DFT results

[PBEsol] monoclinic VNbO4 (C2/c, #15): D(E) averaged from about 0.4 eV below to about 0.4 eV above EF = 0.480 states/eV per atom, spin polarization around the Fermi energy = 67.09 %, largest atomic spin magnetic moment = 1.547 Bohr magnetons, E − E(P-421m) = 70.83 meV/atom
[PBEsol] RuNi5 (Amm2): distance from Ni to its farthest first-shell neighbor = 2.566 angstrom
[PBEsol] orthorhombic TaTiRu10 (Pmmm, #47): atomic volume = 13.9 A^3/atom
[r2SCAN] monoclinic HfMoW2O10 (Cm, #8): formation energy from the elements = -2.52 eV per atom
[HSE06] monoclinic C4H7I2NS2 (Cc, #9): calculated band gap Eg = 3.24 eV
[r2SCAN] triclinic Ca4Cu4TeSSe4 (P-1, #2): atomic volume = 22.5 A^3/atom
[HSE06] trigonal CsMnCoCl6 (P312, #149): formation energy from the elements = -1.40 eV per atom
[WC] trigonal Ni2AgCu2In (P3m1, #156): D(E) averaged from about 0.2 eV below to about 0.2 eV above EF = 0.492 states/eV per atom
[r2SCANh] triclinic Zn5Te2SSe2 (P1, #1), 61% unlike-species pairs, P1 ordering (remark: doubtful: it includes the strain energy of another functional's geometry): energy relative to the P1 ordering with 67% unlike pairs = 0.063 meV/atom
[r2SCAN] cubic NbCoCu4 (F-43m, #216), under biaxial strain of -3% in the (001) plane: volumetric mass density = 9.483 g/cm³, average nearest-neighbor distance = 2.402 angstrom, shortest Nb nearest-neighbour distance = 2.696 angstrom, distance from Nb to its farthest first-shell neighbor = 2.850 angstrom, εzz (z normal to the (001) plane) = 2.683 %
[WC] cubic NbPt (Pm-3m, #221): formation energy from the elements = -0.28 eV per atom
[HSE06] rhombohedral Mg2InSbO6 (R3, #146), uniaxial strain ε = +1% along [0001]: atomic volume = 11.2 A^3/atom